Computed values

With HSE06, we obtain for a Ga atom (bonded to 5 O at 1.81 to 2.21 Å; 3.7 Å from the defect's centre; 0.9 Å into the amorphous InGaZnO4 from the interface) at C on O's site with added H (charge +7; 4.6 Å into the amorphous InGaZnO4 from the interface) in a stack of bilayer of a-Al$_2$O$_3$ on top of a-InGaZnO$_4$ (remark: one small model of the interface; includes a wider rearrangement of the stack; an unsure alignment; atoms move off their sites) an intrinsic-atomic-orbital (IAO) charge of Ga (ground state) of 1.20 e.
With HSE06, we obtain for a Ga atom (bonded to 3 N at 1.86 to 1.87 Å; 2.4 Å from the defect's centre; 6.0 Å into the GaN from the interface at the Ga face (0001) of GaN) at an N vacancy (charge +3; 6.2 Å into the GaN from the interface at the N face (000-1) of GaN) in a stack of coherent epitaxial film of Al$_{0.25}$Ga$_{0.75}$N on the (0001) surface of GaN (remark: one small model of the interface; the alloy is an ordered stand-in) an intrinsic-atomic-orbital (IAO) charge of Ga (ground state) of 0.89 e.
Calculations on a Ga atom (bonded to 3 N at 1.98 to 2.03 Å and 1 Ga at 2.62 Å; 1.8 Å from the defect's centre; 3.8 Å into the GaN from the interface) at an N vacancy (charge -1; 4.4 Å into the GaN from the interface) in a stack of (1$\bar{1}$00) GaN capped with SiO$_2$ with HSE06 (remark: one small model of the interface) yield an intrinsic-atomic-orbital (IAO) charge of Ga (ground state) of 0.54 e.